Cl adatom on clean GaSb(110), θ = 0.63 nm⁻² by r²SCAN+rVV10 (remark: a self-trapped state could be lower; the gap nearly closes, so it's sensitive to the cell and method) -> shortest bond from adsorbate Cl to surface Ga 2.21 Å
HCl adsorbed on the clean GaAs(110) surface, molecular adsorption, coverage 0.74 nm⁻² by r²SCAN+rVV10 (remark: at best metastable, as a reacted form is lower in r2SCAN+rVV10) -> shortest bond from adsorbate Cl to surface Ga 2.83 Å, largest change in Cl-H bond length on adsorption 0.009 Å